Task: estimate the r2SCANh result for BiTi2Ta(PO4)6 (space group R3).
Answer: calculated band gap 3.0 eV

Task: estimate the r²SCAN result for Be₂₇S₂₆Te (space group F4̄3m).
Answer: magnetic moment 0.0 μB per atom

Task: estimate the r2SCAN+rVV10 result for AcGe₂ (space group P6/mmm).
Answer: magnetic moment 0.0 μB per atom

Task: estimate the r²SCAN result for GeTe₃Y₄ (space group Cmmm).
Answer: shear modulus 39 GPa and Young's modulus 96 GPa

Q: What does r²SCAN give for AlB₂Co₅Zr₂(101) (space group P4/mbm)?
A: The surface energy is 2.7 J/m².

Task: estimate the r2SCAN+rVV10 result for Cl₇RbZr₆ (space group P3).
Answer: shear modulus 11 GPa and Young's modulus 29 GPa

Task: estimate the r2SCAN+rVV10 result for BaHfSe₃ (space group Pnma).
Answer: formation energy -1.9 eV per atom

Task: estimate the a search for surface states (r2SCAN) result for N₂TeTh₂ (space group I4/mmm).
Answer: calculated part of the gap that surface states fill 0.31 eV, calculated reach of filled surface states into the gap 0.00 eV and calculated reach of empty surface states into the gap 0.31 eV

Task: estimate the DD-r2SCANH with spin-orbit coupling result for Bi₂Ga₃La₃O₁₂ (space group I4₁/acd).
Answer: calculated band gap 4.4 eV

Task: estimate the r²SCAN result for Mo₃OS₃ (space group R3̄).
Answer: volume 19 Å³ per atom

Task: estimate the r²SCAN result for As₂Fe₂Sr(107) (space group I4/mmm).
Answer: work function 3.4 eV

Q: What does r²SCAN give for Sc2InHf2N3 (space group P63/mmc)?
A: The magnetic moment is 0.0 μB per atom.

Task: estimate the HSE06, with the vacuum from r2SCAN+rVV10 result for GaO₈Ti₂V(010) (space group P2/c).
Answer: electron affinity by HSE06 at the most stable face 5.63 eV

Q: What does r²SCAN give for GaN₃NaTa (space group P6₃mc)?
A: The density is 7.37 g/cm³, the energy above competing phases is 72 meV/atom and the cohesive energy is 5.26 eV/atom.

Task: estimate the r²SCAN result for Co₂Ir₃(101) (space group C2/m).
Answer: work function 4.4 eV

Q: What does r²SCAN give for Cr₂N (space group Pbcn)?
A: The largest atomic moment is 2.09 μB, the magnetisation is 0.00 T, the size of the spin polarisation at Fermi level is 0.00 % and the lead of parallel spins over the best other order is -267 meV per magnetic atom.